Computed values

rhombohedral LaAlO3, Zr_La defect by HSE06 (remark: less sure for a partly filled d or f shell; r2SCAN misplaces the host's 4f levels; a charge may not be stable; the host's gap may be too narrow; this method missed its lab check) => acceptor ionization energy (0/-) 5.41 eV, (0/-) defect level below the bottom of the conduction band 0.07 eV
ferroelectric SrBi2Ta2O9, W_Sr defect by G0W0 from r2SCAN + r2SCAN relaxation energies (remark: spin-orbit coupling matters here, and is left out; less sure for a partly filled d or f shell; the host's gap is unsure; not converged with the cell's size; not checked against measurements) => (4+/3+) defect level above the top of the valence band 2.88 eV
α-Al2O3 (space group R-3c), Ca on Al's site next to Ca on Al's site, in its lowest form at each charge by r2SCAN (remark: the pair may not be bound; not checked against measurements) => (-/2-) defect level above the top of the valence band 1.24 eV, pressure coefficient of the energy separation from the VBM up to the (-1/-2) level 9 meV/GPa, pressure derivative of the (-1/-2) level depth below the conduction-band minimum 41 meV/GPa
wurtzite BeO (space group P6_3mc), Li_Be–Li_Be center, global-minimum configuration found for each charge state by HSEsol (remark: not checked against measurements) => (+/0) defect level above the top of the valence band 0.20 eV, pressure coefficient of the energy separation from the VBM up to the (+1/0) level -3 meV/GPa, pressure derivative of the (+1/0) level depth below the conduction-band minimum 53 meV/GPa
Au interstitial in a-Si3N4, average of the lowest-energy sites of the cells by DD-PBE0 on r2SCAN geometries (remark: not checked against measurements; a learned potential made the glass; the guest binds to a flaw of the glass in some cells) => (+/-) defect level above the top of the valence band 2.60 eV
rutile GeO2, Cd_Ge defect, spin magnetic moments of 2 and 1 μB in charge states 0 and -1, respectively by r2SCAN (remark: this method missed its lab check) => acceptor ionization energy (0/-) 0.18 eV, (0/-) defect level below the bottom of the conduction band 2.32 eV
Cl adatom on a freestanding 2H-WTe2 monolayer by HSE06 (remark: such values missed their lab check) => (+/0) defect level above the top of the valence band 0.34 eV, donor ionization energy (+/0) 1.19 eV, (+1/0) charge transition level relative to the vacuum level -4.66 eV, acceptor ionization energy (0/-) 0.45 eV, (0/-) defect level below the bottom of the conduction band 1.07 eV, (0/-1) charge transition level relative to the vacuum level -4.54 eV
beta-Ga2O3 (space group C2/m), Vac_Ga–N_O center, Ga site: 4-fold O coordination, mean distance 1.84 Å, O site: 3-fold Ga coordination, mean distance 1.87 Å, net moment 1 μB (q = +1) and 2 μB (q = 0), metastable geometry for q = +1 by HISS (remark: it has rearranged away from the named sites; the same atoms are lower as another defect; one charge is never the lowest (negative U); this method missed its lab check) => (+/0) defect level above the top of the valence band 3.35 eV, donor ionization energy (+/0) 2.04 eV
diamond (C), Zn_i defect by r2SCAN with HSE06 band edges (remark: a lower state may be missing; an unsure finite-size correction; the host's gap may be too narrow) => (2+/0) defect level above the top of the valence band 1.35 eV, (2+/0) defect level below the bottom of the conduction band 3.95 eV
self-trapped holes (a peroxide at charge +2) in amorphous In-Ga-Zn oxide (In:Ga:Zn = 2:3:1), mean across valence-band-edge sites by r2SCAN (remark: a learned potential made the glass; not checked against measurements, and a related check on crystals missed) => (2+/0) defect level above the top of the valence band 0.05 eV
BiSbTe3 (space group P2/m), Be_Sb defect, ordered alloy by r2SCAN+rVV10 with HSE06 band edges + a hydrogenic model with r2SCAN's band mass (remark: an unsure finite-size correction; spin-orbit coupling matters here, and is left out; this method missed its lab check) => acceptor ionization energy (0/-) 0.00 eV, (0/-) defect level below the bottom of the conduction band 0.60 eV
InAlP2 (space group P-4m2), interstitial Ti by r2SCAN with HSE06 band edges (remark: a lower state may be missing; less sure for a partly filled d or f shell; a charge may not be stable) => (2+/+) defect level above the top of the valence band 0.86 eV, (2+/+) defect level below the bottom of the conduction band 1.41 eV, (+/0) defect level above the top of the valence band 2.15 eV, donor ionization energy (+/0) 0.11 eV, acceptor ionization energy (0/-) 2.18 eV, (0/-) defect level below the bottom of the conduction band 0.09 eV
Ru interstitial in a-WO3, average of the lowest-energy sites of the cells by r2SCAN+rVV10 on r2SCAN geometries (remark: not checked against measurements; a learned potential made the glass; charge or spin leaves the guest in some cells; inside a band) => (+/0) defect level above the top of the valence band 2.81 eV
HfZrO4 (space group Pc), H_i–F_O center, O site, CN = 1 Hf + 2 Zr, ⟨d⟩ = 2.11 Å, M = 1 μB (q = -1) and 0 μB (q = -2) by HSE06 (remark: one charge is never the lowest (negative U)) => (-/2-) defect level above the top of the valence band 4.95 eV, (-/2-) defect level below the bottom of the conduction band 0.67 eV
Pb2ZrTiO6 (space group R3m), Mn_Ti defect by r2SCAN with HSE06 band edges (remark: a charge may not be stable; less sure for a partly filled d or f shell; the host's gap is unsure; this method missed its lab check) => acceptor ionization energy (0/-) 2.21 eV, (0/-) defect level below the bottom of the conduction band 1.67 eV
4H-SiC (space group P6_3mc), C_i–P_Si center, global-minimum configuration found for each charge state by r2SCAN (remark: not checked against measurements) => acceptor ionization energy (0/-) 1.63 eV, pressure coefficient of the energy separation from the VBM up to the (0/-1) level 3 meV/GPa, pressure derivative of the (0/-1) level depth below the conduction-band minimum -1 meV/GPa
Fe_Hf in free-standing monolayer 1T-HfSe2 by HSE06 (remark: such values missed their lab check) => (-/2-) defect level above the top of the valence band 1.13 eV, (-/2-) defect level below the bottom of the conduction band 0.24 eV, (-1/-2) charge transition level relative to the vacuum level -5.01 eV
Zn4SeS3 (space group P-43m), Ti_Zn defect, ordered alloy by r2SCAN with HSE06 band edges (remark: less sure for a partly filled d or f shell; the host's gap may be too narrow; this method missed its lab check) => (2+/+) defect level above the top of the valence band 0.88 eV, (2+/+) defect level below the bottom of the conduction band 2.15 eV, (+/0) defect level above the top of the valence band 1.80 eV, donor ionization energy (+/0) 1.23 eV
alpha-quartz SiO2 (space group P3_221), Cu_i–C_O center, spin magnetic moments of 2 and 1 μB in charge states +1 and 0, respectively by DD-r2SCAN (remark: the spin is unsure) => (+/0) defect level above the top of the valence band 5.01 eV, donor ionization energy (+/0) 5.57 eV
LiNbO3-type LiTaO3, Nb_Ta defect by HSE06 (remark: less sure for a partly filled d or f shell; the carriers may be the host's own; a charge may not be stable; the host's gap is unsure) => (3+/0) defect level above the top of the valence band 0.98 eV, (3+/0) defect level below the bottom of the conduction band 4.44 eV
c-In2O3, As_O defect, spin magnetic moments of 1 and 0 μB in charge states +4 and +3, respectively by DD-r2SCAN (remark: it has rearranged away from the named sites; one charge is never the lowest (negative U)) => (4+/3+) defect level above the top of the valence band 1.93 eV, (4+/3+) defect level below the bottom of the conduction band 1.59 eV
cubic Y2O3, B_i defect by G0W0 from r2SCAN + r2SCAN relaxation energies (remark: a lower state may be missing; a charge may not be stable; the carriers may be the host's own; the host's gap may be too narrow; not converged with the cell's size; not checked against measurements) => (2-/3-) defect level above the top of the valence band 5.87 eV
2H-MoSe2, Mn_Mo defect by DD-RSH-CAM (remark: less sure for a partly filled d or f shell; this method missed its lab check) => (-/3-) defect level above the top of the valence band 1.05 eV, (-/3-) defect level below the bottom of the conduction band 0.33 eV
wurtzite GaN (space group P6_3mc), Vac_N–Ca_Ga center, global-minimum configuration found for each charge state by HSE06 (remark: not checked against measurements) => (2+/+) defect level above the top of the valence band 0.83 eV, pressure coefficient of the energy separation from the VBM up to the (+2/+1) level -23 meV/GPa, pressure derivative of the (+2/+1) level depth below the conduction-band minimum 61 meV/GPa
InAl7N8 (space group Cm), Pt_i defect, ordered alloy by HSE06 (remark: a lower state may be missing; spin-orbit coupling matters here, and is left out; less sure for a partly filled d or f shell; the host's gap may be too narrow; this method missed its lab check) => (4+/2+) defect level above the top of the valence band 0.57 eV, (4+/2+) defect level below the bottom of the conduction band 3.97 eV, (2+/+) defect level above the top of the valence band 0.95 eV, (2+/+) defect level below the bottom of the conduction band 3.59 eV, (+/0) defect level above the top of the valence band 1.33 eV, donor ionization energy (+/0) 3.21 eV
monoclinic ZrO2 (space group P2_1/c), Ga_Zr defect, total magnetic moment 2 μB for q = +1 and 1 μB for q = 0, metastable configuration at q = 0 by r2SCAN (remark: the same atoms are lower as another defect; the host itself traps this carrier about as well; this method missed its lab check) => (+/0) defect level above the top of the valence band 0.01 eV, donor ionization energy (+/0) 4.14 eV
zinc blende GaAs (space group F-43m), Bi_Ga defect, global-minimum configuration found for each charge state by r2SCAN => (+/0) defect level above the top of the valence band 0.51 eV, pressure coefficient of the energy separation from the VBM up to the (+1/0) level 10 meV/GPa, pressure derivative of the (+1/0) level depth below the conduction-band minimum 100 meV/GPa
Zn2SnO4 (space group P4_122), H_i defect by r2SCAN with HSE06 band edges + a hydrogenic model with r2SCAN's band mass (remark: a lower state may be missing; the host's gap may be too narrow) => (+/0) defect level above the top of the valence band 3.24 eV, donor ionization energy (+/0) 0.03 eV
fluorite CaF2, O_F defect, spin magnetic moments of 1 and 0 μB in charge states 0 and -1, respectively by DD-r2SCAN => acceptor ionization energy (0/-) 6.87 eV, (0/-) defect level below the bottom of the conduction band 5.89 eV
added Pd atom in a-SiCN:H (H content 39 at.%), average of the lowest-energy sites of the cells by PBEsol on r2SCAN geometries (remark: not checked against measurements; the glass is a bond-switching model) => (2+/0) defect level above the top of the valence band 0.32 eV, acceptor ionization energy (0/-) 3.02 eV
rutile SnO2 (space group P4_2/mnm), Nb_Sn–Ga_Sn center, global-minimum configuration found for each charge state by HSEsol (remark: not checked against measurements) => (+/0) defect level above the top of the valence band 0.25 eV, pressure coefficient of the energy separation from the VBM up to the (+1/0) level -8 meV/GPa, pressure derivative of the (+1/0) level depth below the conduction-band minimum 61 meV/GPa
Ni interstitial in a-Nb2O5, average of the lowest-energy sites of the cells by r2SCAN+rVV10 on r2SCAN geometries (remark: not checked against measurements; a learned potential made the glass; charge or spin leaves the guest in some cells; an electronic state is unsure) => (2+/0) defect level above the top of the valence band 2.82 eV